With HSE06, we obtain for a neutral Te-on-Hg antisite (site 5 of 5) in CdHg5STe5 [Cm] (36-atom cell, from the pure elements) (remark: doubtful: it includes the strain energy of another functional's geometry) a defect formation enthalpy ΔHf of 1.90 eV.

With SevenNet-l3i5 (machine-learned potential), we obtain for the neutral v_N defect (site 2 of 5) in triclinic Zr₅V₂C₂N₅ [P1, No. 1] (28-atom cell, from the pure elements) a defect formation enthalpy ΔHf of 2.71 eV.

With PET-OMat-S (machine-learned potential), we obtain for the neutral V_Al defect (site 1 of 5) in rhombohedral AlN [R3m, No. 160] (70-atom cell, N-rich) a defect formation enthalpy ΔHf of 6.28 eV.

Calculations on the neutral V_Ca defect (next to 7 Au, 1 Ca and 6 Sn) in monoclinic Ca₂Au₃Sn₂ [C2/m, No. 12] (42-atom cell, from the pure elements) with WC (remark: doubtful: it includes the strain energy of another functional's geometry) yield a defect formation enthalpy ΔHf of 3.10 eV.

Calculations on the neutral V_C defect in monoclinic Si₅C [P2/m, No. 10] (48-atom cell, Si-rich) with r2SCAN yield a defect formation enthalpy ΔHf of 2.75 eV.

Calculations on the neutral Nᵢ defect in tetragonal ZrTiSi [P4/nmm, No. 129] (24-atom cell, from the pure elements) with PBEsol yield a defect formation enthalpy ΔHf of -2.62 eV.

With PBEsol, we obtain for the neutral V_Pt defect (next to 4 Al and 8 Pt) in tetragonal MgPt₆Al [P4/mmm, No. 123] (32-atom cell, from the pure elements) a defect formation enthalpy ΔHf of 1.66 eV.

Calculations on the neutral V_Y defect in tetragonal YMn₂Ge₂ [I4/mmm, No. 139] (25-atom cell, from the pure elements) with PET-OMat-S (machine-learned potential) yield a defect formation enthalpy ΔHf of 3.69 eV.

Calculations on the neutral Pt_Ge defect (site 3 of 3) in tetragonal Ca₂Pt₃AlGe₄ [P4̄m2, No. 115] (30-atom cell, from the pure elements) with r²SCAN+SOC (remark: doubtful: it includes the strain energy of another functional's geometry) yield a defect formation enthalpy ΔHf of 0.17 eV.

Calculations on the neutral Snᵢ defect in tetragonal Sn₃GeSi₂ [I4̄m2, No. 119] (30-atom cell, from the pure elements) with PET-OMat-S (machine-learned potential) yield a defect formation enthalpy ΔHf of 2.80 eV.

With PBEsol, we obtain for the neutral Cu_Au defect (next to 3 Au) in orthorhombic La₂Au₃Cu [Pmm2, No. 25] (24-atom cell, from the pure elements) a defect formation enthalpy ΔHf of 0.85 eV.

Calculations on the neutral V_N defect (site 1 of 4) in triclinic ordered Hf₀.₈₇₅Zr₀.₁₂₅N [P1̄, No. 2] (32-atom cell, from the pure elements) with PET-OMAD-S (machine-learned potential) yield a defect formation enthalpy ΔHf of 3.20 eV.

With SCAN+rVV10, we obtain for the neutral Oᵢ defect in orthorhombic CrAs₂ [Pnn2, No. 34] (36-atom cell, As-rich) (remark: doubtful: it includes the strain energy of another functional's geometry) a defect formation enthalpy ΔHf of -0.58 eV.

Calculations on the neutral V_Al defect (site 3 of 4) in tetragonal IrCu₂Al₉ [P4/mmm, No. 123] (48-atom cell, from the pure elements) with r²SCAN+SOC (remark: doubtful: it includes the strain energy of another functional's geometry) yield a defect formation enthalpy ΔHf of 0.66 eV.

Calculations on the neutral V_N defect (site 1 of 2) in monoclinic Zr₃W₃N₄ [C2, No. 5] (30-atom cell, from the pure elements) with LDA (remark: doubtful: it includes the strain energy of another functional's geometry) yield a defect formation enthalpy ΔHf of 3.54 eV.

With PBEsol+D3, we obtain for the neutral Fᵢ defect in cubic CuInAl₄O₈ [F4̄3m, No. 216] (28-atom cell, from the pure elements) (remark: doubtful: it includes the strain energy of another functional's geometry) a defect formation enthalpy ΔHf of -0.46 eV.